Formula, Space group, System, Method, Remark, Result
monoclinic RaMn2O3, No. 12, "Fe_Mn, 1 in 12", PBEsol, -, theoretical widest gap near the Fermi level 0.505 eV; theoretical gap between filled and empty levels 0.094 eV
Cu5ZnO8, I-4m2, "Li substituting for Cu (4-fold site), 1 in 10", HSE06, doubtful: it includes the strain energy of another functional's geometry, substitution energy -1.04 eV
BaSr2InO, P4/mmm, "neutral O vacancy, 30-atom cell", BLYP, -, density of states within about 0.4 eV of the Fermi level 0.721 states/eV per atom
Mg5In4Ga, P4/mmm, "neutral In vacancy (site 2 of 2), 40-atom cell, from the pure elements", SOGGA, doubtful: it includes the strain energy of another functional's geometry, formation energy 1.12 eV
Zr3O2, R-3c, -, HSE06, doubtful: it includes the strain energy of another functional's geometry, formation energy -2.19 eV/atom
monoclinic FeCo3B4, No. 8, -, PBEsol, -, theoretical band gap 0.00 eV
Mg2YBiO6, R3, "Sn substituting for Bi, 1 in 4", PBEsol, -, substitution energy -0.56 eV
TaNb4Si3, C2/c, "Ga substituting for Si (next to 8 Nb and 2 Si), 1 in 12", r2SCAN, -, density of states within about 0.4 eV of the Fermi level 0.522 states/eV per atom
tetragonal Zn2PBr, No. 122, "H_i×, 32-atom cell", DD-PBE0, -, theoretical widest gap near the Fermi level 1.298 eV; theoretical gap between filled and empty levels 1.066 eV; net spin moment of the cell 1 μB; largest spin moment on one atom 0.224 μB
monoclinic RhAsP, No. 14, "(100)-oriented surface, 10.9 Å film", r2SCAN, -, ionization energy 5.29 eV
cubic Co4Al3Ga5, No. 215, -, r2SCAN, -, density 6.300 g/cm³; mean distance to the nearest neighbour 2.420 Å; lattice constant a 5.597 Å; mean distance from Al to its 4 nearest neighbours 2.427 Å; mean distance from Ga to its 4 nearest neighbours 2.422 Å
TiTaW2, P4mm, "neutral H interstitial, 32-atom cell", r²SCAN+SOC, -, density of states within about 0.4 eV of the Fermi level 0.971 states/eV per atom
HgZn4STe4, R3m, -, PBEsol, -, formation energy -0.37 eV/atom
rhombohedral Fe3Ir, No. 166, "(0001)-oriented surface, 3.4 Å film", r2SCAN, doubtful: it includes the strain energy of another functional's geometry, surface energy 2.53 J/m2
tetragonal Ta4In, No. 87, "(001)-oriented surface, 6.9 Å film", r2SCAN, -, work function 3.66 eV
Mg2YAg, -, "(110)-cut slab, about 7 Å thick, with Cd for the outermost Mg", PBEsol, -, density of states within about 0.2 eV of the Fermi level 0.795 states/eV per atom